DFT results

When Li4HgP2 (space group Cc, No. 9) (start: r²SCAN, carriers: electrons) is calculated with G0W0 from r2SCAN, with spin-orbit coupling where it matters, averaged at 300 K, over all directions, the G0W0 avg. electron mass m* is 0.40 m0. We ran G0W0 from r2SCAN, with spin-orbit coupling where it matters, averaged at 300 K, over all directions on WTeSe (space group P-3m1, No. 164) and found that its G0W0 avg. electron mass m* is 0.53 m0. We ran G0W0 from r2SCAN, with spin-orbit coupling where it matters, averaged at 300 K, over all directions on Tl3NbS4 (space group I-43m, No. 217) and found that its G0W0 avg. electron mass m* is 1.67 m0. When cinnabar-type mercury telluride (start: r²SCAN, carriers: electrons) is calculated with G0W0 from r2SCAN, with spin-orbit coupling where it matters, averaged at 300 K, over all directions, the G0W0 avg. electron mass m* is 0.27 m0. We ran G0W0 from r2SCAN, with spin-orbit coupling where it matters, averaged at 300 K, over all directions on HfZr2Se6 (space group P-31m) (start: r²SCAN, carriers: electrons) and found that its G0W0 avg. electron mass m* is 0.58 m0. We ran G0W0 from r2SCAN, with spin-orbit coupling where it matters, averaged at 300 K, over all directions on Ba2BiNbO6 (space group R-3, No. 148) and found that its G0W0 avg. electron mass m* is 0.54 m0. We ran G0W0 from r2SCAN, with spin-orbit coupling where it matters, averaged at 300 K, over all directions on HgGeS (space group P21/m) and found that its G0W0 avg. electron mass m* is 0.20 m0. We ran G0W0 from r2SCAN, with spin-orbit coupling where it matters, averaged at 300 K, over all directions on K2BiNbO6 (space group Fm-3m, No. 225) and found that its G0W0 avg. electron mass m* is 0.27 m0. When ZnInGaGeAs4 (space group I-4, No. 82) is calculated with G0W0 from r2SCAN, with spin-orbit coupling where it matters, averaged at 300 K, over all directions, the G0W0 avg. electron mass m* is 0.05 m0. When NaBC5 (space group P-6m2, No. 187) is calculated with G0W0 from r2SCAN, with spin-orbit coupling where it matters, averaged at 300 K, over all directions, the G0W0 avg. electron mass m* is 0.16 m0.